Computed values

formula & symmetry & case & method & result \\
\hline
GaAl$_2$P$_3$ & C222 & - & WC & calculated smallest valence-to-conduction band gap at the same k-point 1.526 eV \\
Mg3Zn2O5 & R-3m & +1.6% biaxial strain in the (0001) plane, other dimensions held & LDA & calculated smallest valence-to-conduction band gap at the same k-point 2.774 eV \\
SrLa$_2$S$_2$F$_4$ & I4/mmm & - & HISS+SOC & calculated smallest valence-to-conduction band gap at the same k-point 3.066 eV; directionally averaged hole effective mass (harmonic mean) 0.586 mₑ; shear modulus (VRH average) 49.80 GPa; modulus of elasticity (Hill average) 127.0 GPa; elastic stiffness coefficient c$_{11}$ 164.3 GPa; elastic stiffness coefficient c$_{12}$ 56.56 GPa \\
SnGe$_3$O$_4$ & P1 & biaxially strained by +2.25% in the (001) plane & LDA & calculated smallest valence-to-conduction band gap at the same k-point 1.784 eV \\
Hf2TiS4Se2 & P3m1 & - & HSE06+D3(BJ) & calculated smallest valence-to-conduction band gap at the same k-point 0.940 eV; directionally averaged hole effective mass (harmonic mean) 0.231 mₑ \\
Li$_7$TaO$_6$ & R3 & - & r²SCAN+rVV10+SOC & calculated smallest valence-to-conduction band gap at the same k-point 5.168 eV \\
Li2CuAs & F-43m & - & B3LYP & calculated smallest valence-to-conduction band gap at the same k-point 1.802 eV \\
Li$_2$ZnPbO$_4$ & I$\bar{4}$2m & in the Li$_2$CdPbO$_4$ lattice & r²SCANh & calculated smallest valence-to-conduction band gap at the same k-point 1.613 eV \\